First-principles data

monoclinic ZrO2 [P21/c], Ge on Zr's site next to La on Zr's site, charge 0, spin 1/2, about C1 symmetry, nucleus: Zr with 7 O at 2.06 to 2.21 Å, 2.18 Å from the atom with the most spin
functional: PBEsol on HSE06 geometries
remark: a lower, rearranged state exists
⁹¹Zr quadrupole coupling constant C_Q: -25.9 MHz
spin density integrated over the atom's Voronoi cell: -0.005 electrons

HfZrO4 [Pc], Mg on Hf's site next to Y on Hf's site, polar orthorhombic phase, Hf and Zr in alternate (001) planes, charge 0, spin 1/2, about C1 symmetry, nucleus: Zr with 7 O at 2.06 to 2.27 Å, 2.1 Å from the atom with the most spin
functional: r²SCAN on HSE06 geometries
remark: a lower, rearranged state exists
⁹¹Zr quadrupole coupling constant C_Q: -43.0 MHz
spin density integrated over the atom's Voronoi cell: -0.008 electrons